surface obtained by adding 0.8 HCl units per nm² to clean Si(100) with p(2×2) dimer buckling, recoil ejection of Cl from the surface, outermost Cl atom with 1 Cl-Si bond to the surface, recoil along the outward surface normal, 1.18 nm² cell, 0 K by PBEsol on r2SCAN geometries (remark: the same calculation in r2SCAN missed its lab check on differences between elements' cohesive energies) -> unrelaxed removal energy of neutral Cl (all atoms fixed) 4.35 eV
clean (001) surface of monoclinic HfO₂, ordered monolayer of the thiol C12H10S (R-SH → RS* + H*, R = biphenyl-4-yl, H* on a surface anion), coverage 2.53 molecules nm⁻², 2 per surface cell by rev-vdW-DF2 (remark: this kind of calculation missed its lab check; includes a rearrangement of the surface) -> monolayer thickness (top atom of the uncoated surface to top atom of the molecules, excluding H) 6.2 Å
regular Al-O bond near the interface of amorphous Al2O3 on β-Ga2O3(-201), 1.7 Å into the amorphous Al2O3 from interface 1, total charge 0, reaction: among the atoms of Al-O + H2, a step that breaks Al-O and forms Al-H by r2SCAN+rVV10 (remark: one path at one site in one model; an end point may not be fully relaxed; the path dips below its start; not checked against measurements) -> initial-state energy, E_IS, with the lone neutral site and H₂ in the gas phase as the energy zero 2.24 eV
NH2 adsorbed on Ru(0001) precovered with 1.3 dmbd per nm², 1.59 nm² cell, dmbd: 2,3-dimethylbutadiene by optB88-vdW//rev-vdW-DF2 (remark: the same calculation in rev-vdW-DF2 missed its lab check on clean surfaces; the clean surface's cell may differ in width) -> adsorption energy relative to that on the clean surface (positive = destabilized) 0.05 eV
beta-Ga₂O₃, missing O atom, O site surrounded by 3 Ga atoms averaging 1.87 Å away, m_tot(q = +1) = 1 μB, m_tot(q = 0) = 0 μB, q = +1 not in its ground-state configuration by HSE06 (remark: one charge is never the lowest (negative U)) -> ε(0/+) − E_v 2.00 eV, E_c − ε(0/+) 2.21 eV
α-Al₂O₃ in R-3c, C–vacancy defect pair (C_Al–V_Al), charge +2, spin 2, about C1 symmetry, nucleus: Al with 6 O at 1.89 to 1.94 Å, part of the defect, 3.69 Å from the atom with the most spin by HSE06 (remark: the ground state is unsure) -> ²⁷Al C_Q 3.47 MHz, EFG asymmetry parameter η 0.18, N↑ − N↓ in the atom's Voronoi cell 0.000 electrons
reaction MoO2Cl2(g) + 4 BH3(g) → Mo(s) + 2 BH2Cl(g) + 2 BH2OH(g) + H2(g) by CCSD(T) with measured sublimation enthalpies -> reaction enthalpy at 298 K -5.20 eV
HfF₄ in amorphous form, reaction Hf(CO)2* + 4 F* → Hf vacancy + HfF4(CO)2(g) at a top Hf atom (originally bonded to 6 F), periodic surface cell, 1.39 nm² in area by ωB97M-V//r2SCAN+rVV10 (remark: not checked against measurements; a state may be metastable; one site of one small amorphous model) -> E_des(etch product) 3.02 eV
Hf in place of one Mo atom 3.1 Å below the Si-terminated tetragonal MoSi2(112) surface by RPBE on rescaled rev-vdW-DF2 geometries (remark: the same calculation in rev-vdW-DF2 missed its lab check on pure metals) -> formation energy of substitutional Hf on the Mo site (referenced to the elemental solids) 0.83 eV, E_segr from a like site at 5.0 Å depth to this site (negative if exothermic) -0.38 eV
amorphous InGaZnO4 of low density (5.24 g/cm³), O atom (bonded to 1 In, 1 Ga and 1 Zn at 1.81 to 2.29 Å), defect-free, quenched sample 7 by LAK on r2SCAN geometries (remark: such values missed their lab check; a learned potential made the glass) -> NQCC C_Q for ¹⁷O 4.88 MHz
amorphous indium gallium zinc oxide with an atomic ratio of In:Ga:Zn = 1:3:6, Ga atom (neighbours O at 1.81, 1.81, 1.87 and 1.99 Å; nearest metal Zn at 2.87 Å; 5.68 Å from the defect) at an O vacancy holding one H (charge 0; as H on metal; the missing O was bonded to 1 Ga and 3 Zn; nearest metals Ga at 1.8 Å, Zn at 1.9 Å, Zn at 2.2 Å, Zn at 2.7 Å and Zn at 3.3 Å) by HSE06 on r2SCAN geometries (remark: a learned potential made the glass; this form is never the stable one in HSE06) -> l = 0 component of the spin population in the atom's PAW augmentation sphere 0.005 electrons, p-orbital spin population in the atom's PAW sphere 0.021 electrons, l = 2 spin population in the atom's PAW augmentation sphere 0.018 electrons
isolated Ru adatom at the A step of stepped Rh(111) (square microfacet) by transition-state theory on r2SCAN+rVV10 with PBEsol's prefactor (remark: this method missed its lab check on barriers; functionals disagree on its spin; the slab's magnetism may be an artefact) -> terrace site-to-site jump frequency per path at 25 °C 3.6e+09 s⁻¹, terrace site-to-site jump frequency per path at 100 °C 1.5e+10 s⁻¹, terrace site-to-site jump frequency per path at 250 °C 7.4e+10 s⁻¹, terrace site-to-site jump frequency per path at 400 °C 1.8e+11 s⁻¹
antipolar orthorhombic (Pbca) HfO2 with Sr on 9.38% of the cation sites and compensating vacancies on 4.69% of the O sites, stress-free, one quasi-random Hf29Sr3O61 cell by LDA (remark: not checked against measurements) -> min(a_pc, b_pc, c_pc) 4.982 Å, pseudocubic lattice parameter b_pc, with a_pc ≤ b_pc ≤ c_pc 5.088 Å, largest pseudocubic lattice parameter 5.212 Å
cubic Al₂Sc in Fd-3m, Al interstitial, near-⟨01-1⟩ Al-Al split interstitial on the Al site by r2SCAN + dilute-defect thermodynamics with r2SCAN vibrations (remark: not checked against measurements) -> log10 of the equilibrium defect concentration per lattice site at 400 °C in the stoichiometric crystal -27.7, log10 of the equilibrium defect concentration per lattice site at 400 °C with 0.2 at.% excess Al -25.0, log10 of the equilibrium defect concentration per lattice site at 400 °C with 0.2 at.% excess Sc -30.5
amorphous indium-gallium oxide (1:2 In:Ga), O atom (bonded to 3 Ga; 2.82 Å from the defect) at an O vacancy holding one H (charge +1; as H on metal; the missing O was bonded to 1 In and 2 Ga; nearest metals Ga at 1.9 Å, Ga at 2.0 Å, In at 2.3 Å, In at 3.3 Å and Ga at 3.5 Å) by LAK on r2SCAN geometries (remark: such values missed their lab check; a learned potential made the glass) -> NQCC C_Q for ¹⁷O 5.82 MHz
amorphous Ta₂O₅ film surface with an areal OH density of 4.7/nm², reaction C4H12NOSi* + H2 → C4H13NOSi + H* at a full inhibitor layer of bis(dimethylamino)dimethylsilane (bound by SiMe2(NMe2)2 + H* → SiC4H12N* + C2H7N; 3.1 per nm²), 1.27 nm² of surface per supercell by rev-vdW-DF2//r2SCAN+rVV10 (remark: r2SCAN+rVV10 missed its lab check on layers' densities and losses; one patch of a glass that a learned potential made; the slab has a lower form) -> energy of the adsorbed products relative to the separated reactants 1.29 eV, ΔE_rxn (separated reactants → separated products) 2.02 eV, gaseous product desorption energy 0.73 eV